We ran HSE on Sc4Si3GeO14 [P1] (remark: doubtful: it includes the strain energy of another functional's geometry) and found that its excess enthalpy over a mechanical mixture of P21/c Sc2Si2O7 and P21/c Sc2Ge2O7 is 3.948 meV/atom.